Calculated properties

We ran GW (G0W0@PBE) on rhombohedral F4NaY (R-3m, #166) (on the lattice of NaInF4) and found that its calculated lowest direct band-gap energy E_dir is 10.80 eV. We ran DFT (PBE) on In3Al2BP6 (Cm) and found that its electron effective mass is 0.43 m₀. We ran DFT (LDA) on a two-dimensional structure of MnPSe3 (remark: not the ground state) and found that its work function φ is 4.86 eV. We ran DFT (PBE) on orthorhombic O4RuV (Cmmm, #65) and found that its lattice parameter along the a axis is 6.580 angstrom, its unit-cell parameter b is 6.673 angstrom, its cell parameter along the c axis is 2.799 angstrom, its mass per unit volume is 5.837 g/cm^3, its mean nearest-neighbour (NN) spacing is 1.923 angstrom and its shortest V–neighbor distance in the first coordination shell is 1.909 angstrom.